With DFT-r2SCAN, we obtain for La3Sc2GaTe9 [P31m] (remark: doubtful: it includes the strain energy of another functional's geometry) a ΔE$_{mix}$ vs. P3m1 LaScTe$_{3}$ and P3m1 LaGaTe$_{3}$ of 1.278 meV/atom.